With OFR2, we obtain for Sc3Sn (Pm-3m, no. 221) a V/N of 22.5 A^3/atom.
With mBEEF, we obtain for LiCoN (Pmn21, no. 31) ((010) in-plane biaxial strain of +4.5%) a reflectivity at 589 nm of 54.48 %, a refractive index at a wavelength of 589 nm of 3.263, an extinction coefficient k at 589 nm of 3.240, a refractive index at a wavelength of 193 nm of 1.690 and an extinction coefficient k at 193 nm of 1.500.
With GGA-PBEsol, we obtain for Co3AlCu3 (Imm2, no. 44) a ρ_calc of 8.309 g/cc, a mean nearest-neighbour distance of 2.447 Å, an a of 2.540 Å, a b-axis lattice constant of 3.533 Å, a lattice parameter c of 17.56 Å and an Al-site bond length averaged over the 12 nearest neighbours of 2.550 Å.
With SevenNet-l3i5 (machine-learned potential), we obtain for Nb2Pd4InGa (Pmmm, no. 47) (+4.5% shear, axes [001] and [100]) a ΔE vs. the undeformed cell of 4.070 meV per atom and a σ_shear of 1.732 GPa.